HSE gives Sr on Hf's site next to Sr on Hf's site in HfO2 [Pca21] (charge 0, spin 1, about C1 symmetry, nucleus: Hf with 7 O at 2.02 to 2.27 Å, 4.01 Å from the atom with the most spin) (remark: the electron may be partly the host's own; the isotropic part lacks core polarization) a principal component of A(¹⁷⁷Hf) with the smallest absolute value of 9.45 MHz, a ¹⁷⁷Hf principal hyperfine coupling constant (middle by magnitude) of 9.60 MHz and a ¹⁷⁷Hf A-tensor eigenvalue of largest magnitude of 18.3 MHz.